Simulation summary

At the RPBE//rev-vdW-DF2 level, breakdown of MoO(OH)Br₂ already adsorbed on molybdenum (111) into MoOBr₂* and OH* (remark: this method puts whole depositions too far uphill) shows a reaction energy (each species adsorbed separately) of -0.58 eV.
According to rev-vdW-DF2, the band of the rock of SiH2 bonded to C and Si (mixed with the motion of the slab's own bonds; one mode per cell) at the reacting site before the step SiH2CH3* → SiH* + CH4(g) (at two bonded surface atoms (Si-SiH2CH3 and Si-H)) on otherwise H-saturated Si(110) surface (A_cell = 1.3 nm²) (remark: not checked against measurements; less sure, as it couples to atoms that were held) has an infrared intensity (per cell, field normal to the surface) of 0.0 km/mol.
According to r2SCAN+rVV10, the reaction P=O + H2O → P(OH)-OH of one molecule with one P=O bond in BPSG (Si₂₈B₆P₄O₇₅ model, Si:B:P = 14:3:2) (at one 1.46 Å P=O bond of the attacked PO4 unit, selected for low transition-state energy, the doubly bonded O bound to 1 P) (remark: this method missed its lab check on reaction energies; the glass is a bond-switching model; other bonds change too) has a reaction energy (from the free gas and the empty glass, negative if favourable) of -0.10 eV.
According to RPBE, Mn segregated to the coincidence interface between Cu(001) and TiN(001) (one solute atom per 0.83 nm², with TiN strained 1.5% and 1.5% to fit a 13:9 surface-cell match at 33.7° rotation) (remark: the same calculation in r2SCAN missed its lab check; an idealized interface, with no sites tried inside the TiN) has a Rice-Wang change in the work of separation per solute atom (negative if embrittling) (solute on the Cu fracture surface) of 0.57 eV.
At the r2SCAN+rVV10 on r2SCAN geometries level, cleavage through a sheet of In on Cu sites in the (111) plane of cubic Cu [Fm3̄m] (In areal density 4.52 nm⁻², i.e. 1 per 4 in-plane primitive cells, uncharged cell, interlayer spacing 2.06 Å at the cut) (remark: not checked against measurements) shows a change in the rigid work of separation per In atom (from the pure crystal's) of -0.91 eV, a peak traction (in rigid separation, estimated at r2SCAN's peak opening) of 19.7 GPa and a relative change in the peak traction (from the pure crystal's, estimated at r2SCAN's peak opening) of -17.9 %.
According to r2SCAN+rVV10, Mg-doped, O-deficient tetragonal HfO₂ (P42/nmc) with Mg on 3.12% of cation sites and compensating vacancies on 1.56% of O sites (epitaxially strained to the (111) plane of the polar phase at 0% biaxial strain, in its own lowest-energy orientation, single Hf₃₁MgO₆₃ SQS) (remark: not checked against measurements; the tetragonal cell is distorted, and is tetragonal only on average) has a shortest edge of the pseudocubic cell of 5.047 Å, a middle edge of the pseudocubic cell of 5.088 Å and a longest edge of the pseudocubic cell of 5.154 Å.
At the ωB97X-D3(BJ) level, the entrance-channel complex of the gas-phase Ga(CH₃)₃ + Cl → Ga(CH₂)(CH₃)₂ + HCl abstraction (spin multiplicity 2) shows a C-H distance (bond that the reaction breaks) of 1.09 Å, a C-H Mayer bond order (bond that the reaction breaks) of 0.96, a Cl-H distance (bond that the reaction forms) of 3.34 Å and a Cl-H Mayer bond order (bond that the reaction forms) of 0.00.
According to HSE06 on r2SCAN geometries, an O vacancy (charge +1; the missing O was bonded to 2 In and 1 Ga; nearest metals Ga at 1.7 Å, In at 1.9 Å, In at 2.7 Å, Ga at 3.1 Å and Ga at 3.2 Å) in amorphous InGaO_x (In/Ga = 1/1) (remark: not checked against measurements; a learned potential made the glass; this form is never the stable one in HSE06) has a standard deviation of the whole ESR pattern from In, Ga and H hyperfine splittings of 152.8 mT, a standard deviation of the whole ESR pattern from In, Ga and H hyperfine splittings (without the nucleus that adds most) of 54.3 mT and a participation ratio of the spin (as a share of a cell of about 180 atoms) of 0.039.
According to r²SCAN, an O atom (bonded to 3 Ga; 2.65 Å from the defect) at an O vacancy holding two H (charge 0; as two H on metals; the missing O was bonded to 3 Ga; nearest metals Ga at 2.0 Å, Ga at 2.0 Å, Ga at 2.5 Å, Ga at 3.2 Å and Ga at 3.6 Å) in amorphous In-Ga oxide (In:Ga = 1:5) (remark: such values missed their lab check; a learned potential made the glass) has a quadrupole coupling C_Q of ¹⁷O of 5.60 MHz and a field-gradient asymmetry η of 0.82.
According to PBEsol ΔSCF on r2SCAN+rVV10 geometries, a Cl atom (in BCl2; bonded to B, and to Si of the surface) of reacted BCl3 (split into BCl2 (on N and Si) and Cl (on Si)) on adsorbate-free β-Si₃N₄(0001) (surface coverage 0.67 nm⁻²) (remark: its lab check passed, but had no case like this; the surface is metastable, as it has a lower form; other products may be lower) has a core-level Cl 2p3/2 binding energy (from the vacuum level of the adsorbate-free surface, calibrated to one measured line) of 206.83 eV.
At the scalar-relativistic LDA level, an isolated pair of neutral S and Br atoms (lowest electronic state found, head-on collision, by centre-of-mass energy) (remark: not checked against measurements) shows a distance of closest approach (at 1 eV) of 1.641 Å, a distance of closest approach (at 3 eV) of 1.581 Å, a distance of closest approach (at 10 eV) of 1.450 Å, a distance of closest approach (at 30 eV) of 1.265 Å, a distance of closest approach (at 100 eV) of 1.007 Å and a distance of closest approach (at 300 eV) of 0.745 Å.
At the PBEsol + dilute-defect thermodynamics level, a vacancy on the Ni sublattice in orthorhombic NiSi [Pnma] (remark: the same calculation in r2SCAN missed its lab check on diffusion in compounds) shows an effective (Arrhenius) formation energy at 300 °C (stoichiometric crystal) of 1.31 eV, an effective (Arrhenius) formation energy at 300 °C (0.2 at.% excess Ni) of 2.18 eV and an effective (Arrhenius) formation energy at 300 °C (0.2 at.% excess Si) of 0.10 eV.
According to B2GP-PLYP-D3(BJ)//ωB97X-D3(BJ), the gas-phase electron-impact dissociative ionization e + AlCl₂(NCO) → AlCl(NCO)⁺ + Cl + 2e (remark: not checked against measurements) has a thermochemical threshold energy at 0 K of 12.65 eV.
According to RPBE//r2SCAN+rVV10, the reaction BH3(g) → BH2* + H* (dissociative adsorption; BH2 goes to the C atom and H to the Si atom) at an atom of a step's edge and a top atom bonded to it (bare Si and bare C) on bilayer-stepped 4H-SiC(0001̄), otherwise H-saturated (lateral cell area of 2.62 nm²) (remark: r2SCAN+rVV10 missed its lab check on barriers) has an activation barrier (from the adsorbed state) of 0.06 eV, a transition-state energy (relative to the separated reactants) of -1.56 eV and a reverse barrier of 1.16 eV.
At the GGA-PBEsol level, the band of the C-C stretch of CH bonded to two C and Ru (mixed with the bend of CH bonded to two C and Ru; the 3rd highest in wavenumber of 4 such; one mode per cell) at the reacting site after the step aniline → NHPh* + H* (aniline dissociates at a bond to H) on bare ruthenium (0001) substrate (A_cell = 1.0 nm²) (remark: such values missed their lab check in r2SCAN+rVV10; the product may have lower forms) shows a harmonic wavenumber of 958 cm-1.
At the r2SCAN on r2SCAN+rVV10 geometries level, a C atom (bonded to H, 2 C and Sc; one of 15 alike) of gaseous tris(cyclopentadienyl)scandium (ScCp3) (molecule in vacuo) shows a Bader charge of C (ground state) of -0.18 e, a Bader charge of C (with the core hole, counting its charge) of -1.26 e and a range of the initial-state C 1s shifts over the like atoms (highest less lowest) of 0.12 eV.
At the r²SCAN level, wurtzite AlN with Zr on 12.5% of the cation sites and compensating vacancies on 4.17% of the cation sites (stress-free, one quasi-random Al40Zr6N48 cell, single domain) (remark: the same calculation in r2SCAN+rVV10 missed its lab check) shows a piezoelectric constant d33 of 11.4 pm/V, a piezoelectric constant d31 of -3.8 pm/V, a piezoelectric constant d15 of -2.3 pm/V and a piezoelectric constant d33,f of a clamped film (along c) of 8.31 pm/V.
At the r2SCAN+rVV10 level, a 6-atom Mo cluster on bare Si0.5Ge0.5(100), with buckled dimers (p(2×2)) (lowest in energy among the heaped or upright isomers) (remark: may include a change of the surface itself; an atom lies within the surface) shows a shortest Mo-Mo distance within the cluster of 2.39 Å, a shortest distance to a surface Si atom of 2.46 Å, a net Hirshfeld spin moment on the cluster of 0.0 μB and an adhesion energy against the free cluster frozen in this shape (positive if bound) of 14.69 eV.
At the ωB97X-D3(BJ) level, gaseous SiHCl2Br⁻ (doublet, anion of: bromodichlorosilane) shows a Br-Si-H angle of 93 degrees, a Cl-Si-Cl angle of 99 degrees, a smallest Cl-Si-H angle of 96 degrees and a largest Cl-Si-H angle of 103 degrees.
At the ωB97X-D3(BJ) level, gaseous GaF3(CO)⁺ (doublet, in loosely held pieces, cation of: carbonyltrifluorogallium) (remark: DFT may falsely share the charge between the ion's pieces) shows a zero-point energy of 0.357 eV, a lowest harmonic wavenumber of 57 cm-1 and a highest harmonic wavenumber of 2179 cm-1.
At the scalar-relativistic r2SCAN level, an isolated pair of neutral Li and Ta atoms (lowest electronic state found) shows an energy of the next electron configuration found above the lowest (2.2 Å apart) of 0.49 eV.
At the scalar-relativistic PBE0 level, an isolated Tc⁰–Pb⁰ atom pair (lowest-energy electronic solution found, vs. two non-interacting atoms) (remark: not checked against measurements; lacks spin-orbit coupling, which matters here) shows an interaction energy (1.8 Å apart) of 9.248 eV, an interaction energy (2 Å apart) of 2.126 eV, an interaction energy (2.2 Å apart) of -1.014 eV and an interaction energy (2.4 Å apart) of -2.185 eV.
At the harmonic transition-state theory on RPBE//rev-vdW-DF2 level, the reaction Ir(CH2CHCHCH2)(Cp)* → Ir(Cp)* + CH2CHCHCH2* on Ir(111) (remark: only an estimate, as no saddle converged) shows a log10 of the backward rate constant in s⁻¹ (300 °C, per site at unit coverages) of -17.8 and a log10 of the reaction probability per collision from the gas (300 °C) of -17.2.
At the r2SCAN+rVV10 on r2SCAN geometries level, an extra Al atom in amorphous Nb2O5 (Fermi level at mid-gap) (remark: not checked against measurements; a learned potential made the glass) shows a most stable charge state of 3 e.
According to RPBE + Boltzmann transport, L12 ScAl₃ (remark: the same calculation in r2SCAN missed its lab check) has an electron mean free path at 295 K, as ρλ over the phonon-limited resistivity of 18.4 nm and a current-weighted electron mean free path at 295 K of 20.0 nm.
At the rev-vdW-DF2//r2SCAN+rVV10 level, the reaction Ga* + 3 F* + 2 HCl(g) → Ga vacancy + GaFCl2(g) + 2 HF(g) at a top Ga atom (originally bonded to 6 F) on GaF₃(011̄2) surface at a six-coordinate site (A = 2.01 nm² per surface cell) (remark: r2SCAN+rVV10 missed its lab check on which materials etch) shows an overall reaction energy per atom removed of 2.85 eV.
At the GGA-PBEsol level, a vacancy on the Ru sublattice in CsCl-type AlRu (remark: not checked against measurements) shows an isotropic principal value of the elastic dipole (positive if it expands the crystal) of -2.6 eV.
At the rev-vdW-DF2 level, an adlayer of iPr-amd on Al/Ni-terminated NiAl(110) (1.64 nm² cell, iPr-amd: N,N'-diisopropylacetamidinate) (remark: not checked against measurements) shows a mean formation energy per adsorbate (0.6 per nm², against CH4(g), NH3(g) and H2(g)) of 5.40 eV, a mean formation energy per adsorbate (1.2 per nm², against CH4(g), NH3(g) and H2(g)) of 5.40 eV and a mean formation energy per adsorbate (1.8 per nm², against CH4(g), NH3(g) and H2(g)) of 5.70 eV.
According to DD-r2SCAN, P substituting for O in alpha-quartz SiO₂ [P3₂21] (lowest-energy structure taken separately for each charge) (remark: not checked against measurements) has a transition level above valence band (0/-1) of 6.76 eV, a pressure coefficient of the transition level's height above the valence band (0/-1) of 30 meV/GPa and a pressure coefficient of the transition level's depth below the conduction band (0/-1) of 99 meV/GPa.
At the r2SCAN+rVV10 level, layered hexagonal AlN constrained to remain unbuckled with In/(total cations) = 16.7% and the dopants filling entire cation rows along the c direction (Al₄₀In₈N₄₈ periodic cell, no epitaxial constraint, relaxed lattice) shows a volume per cation site of 21.12 Å³ and a c/a ratio of 1.294.
At the optB88-vdW//rev-vdW-DF2 level, the reaction star-C4* → CCC* + C* on Si-terminated tetragonal MoSi2(112) (star-C4: three bare carbon atoms around a fourth) (remark: not checked against measurements; the surface itself rearranges) shows a reaction energy (each species adsorbed separately) of -0.31 eV.
At the r²SCAN level, a Zn atom (bonded to 4 O; to 5 O without the defect; 2.48 Å from the defect) at an O vacancy holding two H (charge +2; as one H on metal and a hydroxyl; the missing O was bonded to 2 In, 1 Ga and 1 Zn; nearest metals Ga at 2.0 Å, In at 2.2 Å, Zn at 2.5 Å, In at 2.5 Å and Zn at 3.2 Å) in glassy InGaZnO₄ (remark: such values missed their lab check; a learned potential made the glass) shows a quadrupole coupling C_Q of ⁶⁷Zn of 30.0 MHz and a field-gradient asymmetry η of 0.48.